Simulation summary

reduction half-reaction [TiCl(OH)₃(H₂O)₂] + H⁺ + e⁻ ⇌ [TiCl(OH)₂(H₂O)₃] in aqueous solution by PBE0-D3(BJ)/SMD//B3LYP-D4 with 12 explicit outer waters (remark: the method's mean absolute error on like measurements is 0.19 V) -> standard reduction potential vs SHE -0.10 V
aqueous half-reaction [TiF₃(OH)(H₂O)₂] + e⁻ ⇌ [TiF₃(OH)(H₂O)₂]⁻ by PBE0-D3(BJ)/SMD//B3LYP-D4 with no outer waters and a literature proton hydration energy (remark: the same calculation in ωB97M-V/SMD missed its lab check; the method's mean absolute error on like measurements is 0.38 V) -> standard reduction potential vs SHE -0.87 V
one-electron reduction of aqueous [Cu(C₃H₅O₃)(H₂O)₄]⁺ to neutral [Cu(C₃H₅O₃)(H₂O)₂] with release of 2 H₂O, ligand, in any protonation state: L-lactate by ωB97M-V/SMD//B3LYP-D4 with no outer waters and a literature proton hydration energy (remark: this method missed its lab check; the method's mean absolute error on like measurements is 0.49 V) -> standard reduction potential vs SHE 0.54 V
the aqueous half-reaction [WO2F(OH)(H2O)2] + H⁺ + e⁻ ⇌ [WOF(OH)2(H2O)2] by LC-ωPBE-D3(BJ)/SMD//B3LYP-D4 with no outer waters (remark: the same calculation in ωB97M-V/SMD missed its lab check; the method's mean absolute error on like measurements is 0.44 V) -> standard reduction potential vs SHE -0.37 V
the aqueous half-reaction [Ce(C6H5O7)(H2O)5]⁺ + H2O + e⁻ ⇌ [Ce(C6H5O7)(H2O)6], ligand, in any protonation state: citrate by ωB97M-V/SMD//B3LYP-D4 with 12 explicit outer waters (remark: the method's mean absolute error on like measurements is 0.19 V) -> standard reduction potential vs SHE 1.45 V
aqueous half-reaction [VO2F2]⁻ + H2O + e⁻ ⇌ [VOF2(OH)2]²⁻ by PBE0-D3(BJ)/SMD//B3LYP-D4 with no outer waters and a literature proton hydration energy (remark: the same calculation in ωB97M-V/SMD missed its lab check; the method's mean absolute error on like measurements is 0.38 V) -> standard reduction potential vs SHE -0.34 V
the aqueous half-reaction [TiF3(OH)(H2O)2] + H⁺ + e⁻ ⇌ [TiF3(H2O)3] by r2SCAN-D4/SMD//B3LYP-D4 with 12 explicit outer waters (remark: the method's mean absolute error on like measurements is 0.30 V) -> standard reduction potential vs SHE -0.48 V
the aqueous half-reaction [WO2Cl(OH)(H2O)2] + H⁺ + e⁻ ⇌ [WOCl(OH)2(H2O)2] by PBE0-D3(BJ)/SMD//B3LYP-D4 with 12 explicit outer waters (remark: the method's mean absolute error on like measurements is 0.19 V) -> standard reduction potential vs SHE -0.32 V
aqueous half-reaction [As(HPO4)(OH)4]⁻ + 2 e⁻ ⇌ [AsO(PO4)(OH)]³⁻ + 2 H2O, ligand, in any protonation state: phosphate by ωB97M-V/SMD//B3LYP-D4 with no outer waters and a literature proton hydration energy (remark: this method missed its lab check; the method's mean absolute error on like measurements is 0.49 V) -> standard reduction potential vs SHE -0.08 V
the aqueous half-reaction [WO2Cl(OH)2(H2O)]⁻ + H⁺ + e⁻ ⇌ [WOCl(OH)3(H2O)]⁻ by r2SCAN-D4/SMD//B3LYP-D4 with no outer waters (remark: the same calculation in ωB97M-V/SMD missed its lab check; the method's mean absolute error on like measurements is 0.26 V) -> standard reduction potential vs SHE -0.76 V
reduction half-reaction of [WOF₄(H₂O)]⁻ in aqueous solution, [WOF₄(H₂O)]⁻ + H⁺ + e⁻ → [WF₄(OH)(H₂O)]⁻ by ωB97M-V/SMD//B3LYP-D4 with no outer waters (remark: this method missed its lab check; the method's mean absolute error on like measurements is 0.49 V) -> standard reduction potential vs SHE -0.87 V
reduction half-reaction [PtCl(OH)₃(H₂O)₂] + 2 e⁻ ⇌ [PtCl(OH)₃]²⁻ + 2 H₂O in aqueous solution by LC-ωPBE-D3(BJ)/SMD//B3LYP-D4 with no outer waters and a literature proton hydration energy (remark: the same calculation in ωB97M-V/SMD missed its lab check; the method's mean absolute error on like measurements is 0.44 V) -> standard reduction potential vs SHE 0.49 V
aqueous half-reaction [As(C2O4)(OH)4]⁻ + 2 e⁻ ⇌ [AsO2(C2O4)]³⁻ + 2 H2O, ligand, in any protonation state: oxalate by ωB97M-V/SMD//B3LYP-D4 with 12 explicit outer waters (remark: the method's mean absolute error on like measurements is 0.19 V) -> standard reduction potential vs SHE -0.18 V
half-reaction [As(C₆H₄O₂)(OH)₄]⁻(aq) + 2 H⁺(aq) + 2 e⁻ → [AsO(C₆H₄O₂)]⁻(aq) + 3 H₂O, ligand, in any protonation state: catecholate by ωB97M-V/SMD//B3LYP-D4 with no outer waters (remark: this method missed its lab check; the method's mean absolute error on like measurements is 0.49 V) -> standard reduction potential vs SHE 0.48 V
aqueous half-reaction [Ni(H2O2)(O2)(H2O)4]⁺ + e⁻ ⇌ [Ni(HO2)2(H2O)4], ligand, in any protonation state: peroxide by LC-ωPBE-D3(BJ)/SMD//B3LYP-D4 with no outer waters and a literature proton hydration energy (remark: the same calculation in ωB97M-V/SMD missed its lab check; the method's mean absolute error on like measurements is 0.44 V; a ligand is largely a radical, so the oxidation state is only formal) -> standard reduction potential vs SHE 0.06 V
reduction half-reaction of [WOCl₂(OH)₂(H₂O)]⁻ in aqueous solution, [WOCl₂(OH)₂(H₂O)]⁻ + H⁺ + e⁻ → [WCl₂(OH)₃(H₂O)]⁻ by LC-ωPBE-D3(BJ)/SMD//B3LYP-D4 with no outer waters (remark: the same calculation in ωB97M-V/SMD missed its lab check; the method's mean absolute error on like measurements is 0.44 V) -> standard reduction potential vs SHE -0.57 V
the aqueous half-reaction [GeF2(OH)2(H2O)2] + 2 H⁺ + 2 e⁻ ⇌ [GeF2(H2O)] + 3 H2O by PBE0-D3(BJ)/SMD//B3LYP-D4 with no outer waters (remark: the same calculation in ωB97M-V/SMD missed its lab check; the method's mean absolute error on like measurements is 0.38 V) -> standard reduction potential vs SHE 0.07 V
aqueous half-reaction [Co(C10H12N2O8)]⁻ + H2O + e⁻ ⇌ [Co(C10H12N2O8)(H2O)]²⁻, ligand, in any protonation state: ethylenediaminetetraacetate by LC-ωPBE-D3(BJ)/SMD//B3LYP-D4 with no outer waters and a literature proton hydration energy (remark: the same calculation in ωB97M-V/SMD missed its lab check; the method's mean absolute error on like measurements is 0.44 V) -> standard reduction potential vs SHE -0.01 V
one-electron reduction of aqueous [WO₂Cl₂(OH)(H₂O)]⁻ to [WOCl₂(OH)₃]²⁻ by LC-ωPBE-D3(BJ)/SMD//B3LYP-D4 with no outer waters and a literature proton hydration energy (remark: the same calculation in ωB97M-V/SMD missed its lab check; the method's mean absolute error on like measurements is 0.44 V) -> standard reduction potential vs SHE -0.72 V
reduction [Co(C₃H₄N₂)(H₂O)₅]³⁺ + e⁻ = [Co(C₃H₄N₂)(H₂O)₅]²⁺ in aqueous solution, ligand, in any protonation state: imidazole by PBE0-D3(BJ)/SMD//B3LYP-D4 with 12 explicit outer waters (remark: the method's mean absolute error on like measurements is 0.19 V; a species may have a lower form) -> standard reduction potential vs SHE 1.71 V
aqueous [WOCl(OH)₂(H₂O)₂]/[WCl(OH)₄(H₂O)]⁻ redox couple by r2SCAN-D4/SMD//B3LYP-D4 with 12 explicit outer waters (remark: the method's mean absolute error on like measurements is 0.30 V) -> standard reduction potential vs SHE -1.10 V